{"compound": "AlN", "system": "W substituting for Al (WAl), charge -1, spin 2, about Cs symmetry, nucleus: Al with 4 N at 1.85 to 1.91 Å, 3.07 Å from the atom with the most spin", "method": "hybrid DFT (HSE06)", "remark": "sensitive to the k-mesh; the sign means little, as η is near 1", "quadrupole coupling constant CQ(²⁷Al) [MHz]": -2.08, "nuclear quadrupole coupling asymmetry η": 0.93}
{"compound": "alpha-Al₂O₃", "space_group": "No. 167", "system": "H–Y defect pair (Hᵢ–Y(Al)), charge 0, spin 1/2, about C1 symmetry, nucleus: Al with 6 O at 1.87 to 1.97 Å and 1 H at 1.91 Å, 1.91 Å from the atom with the most spin", "method": "DD-PBE0 on HSE06 geometries", "remark": "this charge is never the stable one; the sign means little, as η is near 1", "quadrupole coupling constant CQ(²⁷Al) [MHz]": -1.77}